Calculated properties

Crystal & Symmetry & Functional & Remark & ΔH_f [eV/atom] & experiment \\
\hline
rhombohedral InNa₃I₆ & R3̄ & GGA-PBEsol & - & -1.10 & - \\
hexagonal TaRbSe₂ & P6̄m2 & optB88-vdW & - & -0.98 & - \\
tetragonal Cu₂AgPTe₄ & I4̄2m & SCAN+rVV10 & doubtful: it includes the strain energy of another functional's geometry & 0.01 & - \\
rhombohedral MgCaTe₂ & R3̄m & MACE-MPA-0 (machine-learned potential) & - & -1.24 & - \\
tetragonal Al₃Sc₂ & P4/m & r²SCAN & - & -0.46 & - \\
tetragonal InRbS₂ & I4̄m2 & r²SCAN & - & -1.14 & - \\
trigonal VTi₃C₂Sb₂ & P3m1 & GGA-PBEsol & - & -0.69 & - \\
zinc-blende Si₀.₅Ge₀.₅ & - & LAK & - & 0.04 & - \\
orthorhombic Rh₂MgCaN₂ & Fmmm & TPSS & doubtful: it includes the strain energy of another functional's geometry & -0.36 & - \\
TaMoN2 & P-6 & HSE & doubtful: it includes the strain energy of another functional's geometry & -0.77 & - \\
rhombohedral Pb₂RuCaO₆ & R3̄ & BLYP & - & -1.60 & - \\
orthorhombic Hg₂MgS₃ & Immm & GGA-PBEsol & doubtful & -0.48 & - \\
titanium dioxide(B) & - & HSE & doubtful: it includes the strain energy of another functional's geometry & -3.26 & TiO2 (phase not stated): formation enthalpy -944.7 kJ/mol (298 K) \\
monoclinic ordered As₂Se₁.₅Te₁.₅ & Cm & PET-OMat-S+D3(BJ) (machine-learned potential) & - & -0.08 & - \\
tetragonal ScIn & P4/mmm & RPA@r2SCAN & - & -0.47 & - \\
monoclinic AlInSc₂N₄ & Pm & SevenNet-l3i5 (machine-learned potential) & - & -1.14 & - \\
Si2O3 & P21/c & MACE-MPA-0 (machine-learned potential) & - & -2.18 & - \\
trigonal Al₂Ca₂Se₅ & P3̄m1 & RPA@r2SCAN & - & -1.56 & - \\
IrPdZnGa & F-43m & GGA-PBEsol & - & -0.46 & - \\
rhombohedral CdHgSSe & R3m & r²SCAN & - & -0.50 & - \\
tetragonal ZnCaCl₄ & I4₁/a & HSE & - & -1.91 & - \\
hexagonal Mo₂CSi & P6₃/mmc & GGA-PBEsol & - & -0.21 & - \\
rhombohedral SnCdTe₂ & R3̄m & r2SCAN+rVV10 & - & -0.35 & - \\
Sc3Mn2Zn & P4/mmm & DFT-LDA & - & -0.03 & - \\
tetragonal TiZnAg₂Te₄ & I4̄ & GGA-PBEsol & - & -0.25 & - \\
tetragonal strontium zinc oxide & P4/mmm & GGA-PBEsol & - & -2.03 & - \\
tetragonal AuAsO₄ & I4̄ & optB88-vdW & doubtful: it includes the strain energy of another functional's geometry & -0.54 & - \\
triclinic Zn₄CdMgSe₄STe & P1 & PET-OMAD-S+D3(BJ) (machine-learned potential) & - & -0.66 & - \\
tetragonal CuAg₂SbTe₄ & I4̄2m & HSE & - & -0.11 & - \\
Ti2GaAl3 & Cmmm & GGA-PBEsol & - & -0.46 & - \\
tetragonal Sr₄SbTe₂Cl & I4/mmm & SevenNet-0+D3(BJ) (machine-learned potential) & - & -1.68 & - \\
trigonal Zn₄Cd₂S₃Se₃ & P3m1 & r²SCAN & - & -0.83 & - \\